Calculated properties

Within a mean-field microkinetic model on rev-vdW-DF2 (worse than guessing on published processes), thermal ALD of Ru on Ru(10-15) using (ethylbenzene)(1,3-cyclohexadiene)Ru(0) followed by CH3OH (doses: 10 Pa for 2 s then 100 Pa for 10 s, with 5 s purges, PhEt: ethylbenzene, chd: 1,3-cyclohexadiene) (remark: this model missed its lab check; every site acts as a step edge in the model; the precursor already loosens a ligand as it lands; the model has no sink for the precursor's carbon, so any that stays limits growth; no growth of Ru, with solid C favoured; that may be false, as this functional puts deposition too far uphill) is found to have a net areal density of Ru atoms added per cycle at 200 °C of 0.0061 atoms/nm².
RuAl-on-RuAl(100) thermal ALD (Al-terminated starting surface, Ru(CO)5 pulse then Al(CH3)3 pulse) (doses: 10 Pa for 2 s then 100 Pa for 10 s, with 5 s purges) was studied in a mean-field microkinetic model on rev-vdW-DF2 (worse than guessing on published processes) (remark: this model missed its lab check; growth from the precursor alone may be false; the model has no sink for the precursor's carbon, so any that stays limits growth; the cycles deposit an excess of the co-reactant's metal, with solid C favoured; the co-reactant alone keeps depositing its own metal), where its net areal density of Ru atoms added per cycle at 400 °C equals 0.13 atoms/nm².